DFT results

Crystal, System, Functional, Remark, Result
indium substituting for hafnium near the interface of amorphous HfO2 on amorphous InGa3Zn2O8, "site in the amorphous HfO2 film, 5.7 Å off interface 1, CN = 7 (O)", DFT-HSE06, one site in one model; shallow levels aren't counted, "thermodynamically stable charge state with EF at the valence band maximum of amorphous InGa3Zn2O8 1 e; q(EF = E_CBM), a-InGa3Zn2O8 -1 e"
O vacancy with added N near the amorphous Al2O3/amorphous InGa3Zn2O8 interface, 5.2 Å from interface 1 on the amorphous Al2O3 side, DFT-r2SCAN, one site in one model; shallow levels aren't counted; the defect moves or rebonds away from this site; includes a wider rearrangement of the stack; a more oxidized form may be more stable, thermodynamically stable charge state with EF at the valence band maximum of amorphous InGa3Zn2O8 5 e